Simulation summary

| Crystal | Space group | Functional | Result |
|---|---|---|---|
| Ni-Ir compound Ni<sub>5</sub>Ir | Cmmm | r²SCAN | calculated energy band gap 0.00 eV |
| RhSnF<sub>6</sub> (rhodium tin fluoride) | P-1 | HSE06 | calculated energy band gap 2.90 eV |
| NbSiTe | P4/nmm | HSE06 | calculated energy band gap 0.00 eV |
| VNi<sub>2</sub>P<sub>2</sub> (vanadium nickel phosphide) | P-3m1 | r²SCAN | ε″ (interband, 3 eV) 14; ε″ (interband, 5 eV) 8.2 |
| Pd<sub>2</sub>RhSi (palladium rhodium silicide) | Fmmm | r²SCAN | maximum ρλ over the transport axes 17.7 ×10⁻¹⁶ Ω m² |
| Ba3Rh2Au2 | C2/m | r²SCAN | plasma energy 2.13 eV; Fermi-surface rms average of v<sub>F</sub> 3.66 ×10⁵ m/s; interconnect figure of merit ρλ 44.5 ×10⁻¹⁶ Ω m²; smallest intraband plasma frequency 1.81 eV; ħω_p (max) 2.63 eV; ρλ product along the best axis 32.6 ×10⁻¹⁶ Ω m² |
| Y-Ru-Bi compound Y<sub>6</sub>Ru<sub>2</sub>Bi | Immm | r²SCAN | total spin magnetization with SOC 0.15 μB per formula unit |
| V6Mo5Ru | Immm | r²SCAN | optical dielectric constant (real part, 633 nm) -1.3; imaginary permittivity ε″ at 633 nm 31 |